First-principles data

Compound & Symmetry & System & Functional & Remark & Result \\
\hline
initially bare monoclinic WO3(001), after replacing 0.9 O per nm² by S & - & reaction O(surface) + H2S(g) → S(surface) + H2O(g), 1.08 nm² cell & HSE06//r2SCAN+rVV10 & not checked against measurements & mean reaction energy (from zero up to this coverage) 0.13 eV \\
diamond-cubic Ge & Fd-3m & Ga on Ge's site next to a vacancy of Ge, at the measured lattice, charge -2, spin 1/2, about Cs symmetry, nucleus: Ge with 4 Ge at 2.45 to 2.47 Å, 4.3 Å from the atom with the most spin, mean of 2 alike & DD-PBE0 on HSE06 geometries & probably depends on the cell's size; sensitive to the k-mesh; the isotropic part lacks core polarization & isotropic ⁷³Ge hyperfine coupling a -5.53 MHz; axial ⁷³Ge hyperfine coupling b (A∥ = a + 2b) -1.88 MHz \\
reaction TaCl$_5$* → TaCl$_4$* + Cl* on Al-terminated Al$_3$Ta(110) precovered with 5.0 C$_2$H$_5$ per nm² & - & lateral cell area: 1.4 nm² & harmonic transition-state theory on r2SCAN+rVV10//rev-vdW-DF2 & the same calculation in rev-vdW-DF2 missed its lab check on clean surfaces' barriers; the layer rearranges into a higher form than its reference, and a lower one may exist; no saddle was found on the path; may be too fast, as any rise to the separated fragments isn't counted & log10 of the forward rate constant in s⁻¹ (200 °C) 6.0; log10 of the forward rate constant in s⁻¹ (300 °C) 7.5; log10 of the forward rate constant in s⁻¹ (400 °C) 8.6; log10 of the reaction probability per collision from the gas (300 °C, if the layer doesn't block it) -5.6 \\
beta-Ga$_2$O$_3$ & - & complex formed by a F-on-O substitution and a Zn-on-Ga substitution, charge +1, spin 1/2, on the Ga site with 4 O at a mean 1.84 Å and the O site with 3 Ga at a mean 1.91 Å, about C1 symmetry, nucleus: Ga with 4 O at 1.82 to 1.88 Å, 3.28 Å from the atom with the most spin & DD-PBE0 on HSE06 geometries & - & quadrupole coupling eQVzz/h of ⁶⁹Ga 21.6 MHz; net spin on the atom (in its Voronoi cell) -0.003 electrons \\
gaseous Sb(NCO)3 & - & name: tris(isocyanato)antimony & binary-encounter-Bethe (BEB) theory on G0W0 levels//ωB97X-D3(BJ) & not checked against measurements & electron-impact ionization rate coefficient (Maxwellian electrons, kT = 2 eV) 2.2e-16 m³/s; electron-impact ionization rate coefficient (Maxwellian electrons, kT = 3 eV) 2.2e-15 m³/s; electron-impact ionization rate coefficient (Maxwellian electrons, kT = 5 eV) 1.7e-14 m³/s; electron-impact ionization rate coefficient (Maxwellian electrons, kT = 10 eV) 9.9e-14 m³/s \\
an extra Ir atom in densified amorphous SiO2 & - & Fermi level at mid-gap & r2SCAN meta-GGA & not checked against measurements; the glass is a bond-switching model & most stable charge state 0.00 e \\
VSi$_2$ & #180 & $\mathrm{C_{i}}$ diffusion, highest TS for 2D diffusion in the (001) plane, C coordination: 2 Si + 2 V & r2SCAN meta-GGA & - & Bader charge of C -2.04 e; Bader volume of C 11.2 Å³ \\
InSb & F-43m & in shear on (111) along [1-10], other stresses relaxed & DFT (PBEsol) & not checked against measurements & engineering shear strain at the peak stress 24.5 % \\